Calculated properties

Within GGA-PBEsol, a sheet of ZnS is found to have an EA of 3.41 eV.
TaPb2CGe2 (P3m1) was studied in GGA-PBEsol, where its formation energy per atom equals 0.94 eV per atom.
N8 V1 W7 (P3m1) was studied in WC, where its density of electronic states g(E) within roughly 0.4 eV on either side of the Fermi level equals 0.422 states/eV per atom.
Hf1 O8 Si2 Sn1 (Pmmm) was studied in MACE-MPA-0 (machine-learned potential), where its frequency of the lowest Γ-point optical mode (negative values denote imaginary frequencies) equals -264.4 cm^-1.
Within SevenNet-l3i5 (machine-learned potential), K1 Lu1 O6 Sn2 (Amm2) is found to have an average volume per atom of 13.7 A^3/atom.
Within LDA, wurtzite SiGe (P63mc) (+1% uniaxial strain along [1-100]) is found to have an average volume per atom of 20.7 A^3/atom.
Within r²SCAN, Ag1 Ir3 Ni2 (P3m1) (keeping the RuIr3Ni2 lattice) is found to have a density of electronic states g(E) within roughly 0.2 eV on either side of the Fermi level of 0.847 states/eV per atom, a spin polarisation in the vicinity of the Fermi level of -10.77 % and a largest atomic spin magnetic moment of 0.917 μ_B.
Fe1 Mn1 S1 Se1 (R3m) ((10-10) plane strained biaxially by +1.2%) was studied in GGA-PBEsol, where its lattice strain Δd/d0 of the (10-10) planes equals -1.114 %.
Within MACE-MPA-0 (machine-learned potential), KLaSn2O6 (P4/mmm) (+1.5% biaxial strain in the (001) plane) is found to have a total energy per atom referenced to zero strain of 5.294 meV atom⁻¹ and an avg. in-plane stress (+ = tension) of 3.991 GPa.
Within PBE+D3(BJ), Ga3 In5 Se5 Te3 (Cm) (under uniaxial strain of -3% in the [010] direction) is found to have a lattice parameter a of 34.18 angstrom, a unit cell dimension b of 3.927 angstrom, a unit cell dimension c of 7.094 angstrom, a density ρ of 5.554 g/cm^3, an average nearest-neighbor distance of 2.606 angstrom and a minimum first-shell coordination distance d_min of Te of 2.652 angstrom.
Within PBE0@PBE, Sn4Ge2HfSiO16 (Fmmm) is found to have a computed minimum direct band gap of 3.979 eV.
ordered Mg0.8Hg0.2Te (Imm2) was studied in GGA-PBE, where its polycrystalline transverse sound velocity equals 1.681 km/s and its Debye temperature from elastic constants equals 171.9 K.